{"compound": "SrLa3NiCoO8", "space_group": "Pm", "method": "r2SCAN+U", "mean Bader basin volume (Sr) [Å³]": 15.7, "mean Bader basin volume (La) [Å³]": 17.9, "mean Bader basin volume (Ni) [Å³]": 7.9, "mean Bader basin volume (Co) [Å³]": 7.5, "mean Bader basin volume (O) [Å³]": 12.7}
{"compound": "TiNiPdZn", "space_group": "I-4m2", "method": "r2SCAN meta-GGA", "mean Bader basin volume (Ti) [Å³]": 9.7, "mean Bader basin volume (Ni) [Å³]": 13.7, "mean Bader basin volume (Pd) [Å³]": 17.8, "mean Bader basin volume (Zn) [Å³]": 12.5}
{"compound": "La3Rh2PdIn3", "space_group": "P-62m", "method": "r2SCAN meta-GGA", "plasma frequency [eV]": 3.25, "rms Fermi velocity [×10⁵ m/s]": 4.21, "resistivity times mean free path [×10⁻¹⁶ Ω m²]": 21.2, "lowest plasma frequency [eV]": 2.44, "highest plasma frequency [eV]": 4.46, "resistivity times mean free path along best axis [×10⁻¹⁶ Ω m²]": 11.9}
{"compound": "Pb2(CO3)(S2O3)", "space_group": "Pnma", "method": "r2SCAN meta-GGA", "bulk over shear modulus": 2.68, "longitudinal sound speed [km/s]": 3.78, "transverse sound speed [km/s]": 1.89, "mean sound speed [km/s]": 2.12, "Debye temperature [K]": 255, "minimum lattice thermal conductivity [W/(m K)]": 0.69}
{"compound": "FrCuHfSe3", "space_group": "P2_1/m", "method": "r2SCAN+rVV10", "volume [Å³/atom]": 28}
{"compound": "La2Pd4Ga3", "space_group": "Cmce", "method": "r2SCAN meta-GGA", "mean Bader charge (La) [e]": 1.49, "mean Bader charge (Pd) [e]": -0.83, "mean Bader charge (Ga) [e]": 0.11}
{"compound": "BaLaTe2", "space_group": "P6_3/mmc", "method": "r2SCAN+rVV10", "energy of formation [eV/atom]": -1.9}
{"compound": "CuS6Br2", "space_group": "P-1", "method": "r2SCAN+rVV10", "energy above hull [meV/atom]": 31, "cohesive energy [eV/atom]": 2.95, "density [g/cm³]": 3.40}
{"compound": "In8GaBi2", "space_group": "C2/m", "method": "r2SCAN meta-GGA", "field gradient Vzz (Ga) [×10²¹ V/m²]": 7.21, "field gradient's asymmetry (Ga)": 0.05, "quadrupole coupling size (Ga) [MHz]": 29.8, "highest NQR line (Ga) [MHz]": 14.9, "field gradient Vzz (Bi) [×10²¹ V/m²]": -14.5, "field gradient's asymmetry (Bi)": 0.96}
{"compound": "Zr3Pd3ZnIn2", "space_group": "Amm2", "method": "r2SCAN meta-GGA", "elastic constant (C11) [GPa]": 169, "elastic constant (C12) [GPa]": 99.8, "elastic constant (C13) [GPa]": 107, "elastic constant (C22) [GPa]": 211, "elastic constant (C23) [GPa]": 101, "elastic constant (C33) [GPa]": 215}
{"compound": "LiCuRuF6", "space_group": "Pc", "method": "r2SCAN meta-GGA", "electron mass (at 23° from [101]) [m_e]": 5.6, "electron mass (along b) [m_e]": 19, "electron mass (at 22° from [10−1]) [m_e]": 20}
{"compound": "Cs2RbMnCl6", "space_group": "I4/mmm", "method": "r2SCAN+U+rVV10", "mean Bader charge (Cs) [e]": 0.89, "mean Bader charge (Rb) [e]": 0.84, "mean Bader charge (Mn) [e]": 1.63, "mean Bader charge (Cl) [e]": -0.71}
{"compound": "dirubidium disulfide", "space_group": "P-62m", "method": "r2SCAN+rVV10", "energy above hull [meV/atom]": 0.0, "cohesive energy [eV/atom]": 3.06, "density [g/cm³]": 2.88, "experiment": "Rb2S2 (phase not stated): density 2.79 g/cm³"}
{"compound": "CoRhIr6", "space_group": "P4/mmm", "method": "r2SCAN meta-GGA", "volume [Å³/atom]": 14}
{"compound": "Sb2As", "space_group": "C2/m", "method": "r2SCAN+rVV10", "electrons per atom (filled shells, Sb 5s)": 1.8, "band centre from the Fermi level (filled shells, Sb 5s) [eV]": -9.25, "electrons per atom (filled shells, Sb 5p)": 3.1, "band centre from the Fermi level (filled shells, Sb 5p) [eV]": -3.48, "electrons per atom (filled shells, As 4s)": 1.8, "band centre from the Fermi level (filled shells, As 4s) [eV]": -10.87}
{"compound": "K2TlLaO4", "space_group": "P2/m", "method": "r2SCAN with spin–orbit coupling", "valence spin splitting [meV]": 0.00, "valence spin splitting coefficient α [eV Å]": 0.00, "conduction spin splitting [meV]": 0.00, "conduction spin splitting coefficient α [eV Å]": 0.00}